LiPt4Ga2 [#136] was studied in r2SCAN, where its total magnetic moment per atom equals 0.0 μB/atom.

Within r2SCAN, Mn6P2Se3 [#160] is found to have a calculated Eg of 0.3 eV.

ZnFeO3 [#2] was studied in r2SCAN, where its mass per unit volume equals 5.64 g cm⁻³, its energy relative to competing phases equals 27 meV/atom and its atomization energy per atom equals 4.41 eV atom⁻¹.

Within r2SCAN, ZrFe3CoP2 [#38] is found to have a mass per unit volume of 7.15 g cm⁻³, an atomization energy per atom of 5.11 eV atom⁻¹ and a DOS(EF) of 0.46 per eV per atom.

Pb2HgO2Br2 [C2/m] was studied in r2SCAN+rVV10, where its volume per atom equals 23 Å^3/atom.

NiCN2 [#166] was studied in r2SCAN, where its site magnetic moment (max.) equals 1.50 μ_B, its μ0M equals 0.00 T and its magnetic energy difference ΔE = E_other − EFM (lowest-energy other order) equals -117.4 meV per magnetic atom.

IrSbTe [P213] was studied in r2SCAN, where its mass per unit volume equals 10.94 g cm⁻³ and its atomization energy per atom equals 4.46 eV atom⁻¹. Experiment gives it a density of 11.2 g/cm³ (pyrite type, 298 K, ordered, X-ray density).

Within r2SCAN, CuMnVO6 [#143] is found to have a mass per unit volume of 5.13 g cm⁻³, an energy relative to competing phases of 101 meV/atom and an atomization energy per atom of 4.92 eV atom⁻¹.